First-principles data

With DFT (r2SCAN), we obtain for Ge-doped anatase TiO2 (I41/amd) with 6.25% of the Ti sites substituted (1.8×10²¹ cm⁻³) (ordered array of charge-neutral dopants, undoped r2SCAN cell parameters, dopant point group -42m) (remark: not checked against measurements) a mean nearest-neighbour distance of germanium of 1.901 Å, a smallest interatomic separation between Ge and its nearest neighbors (NN) of 1.896 Å, a longest first-neighbour distance around the germanium atom of 1.903 Å, a Ge offset from the regular lattice position of 0.00 Å and an average first-shell distance around the replaced atom in the undoped lattice of 1.951 Å.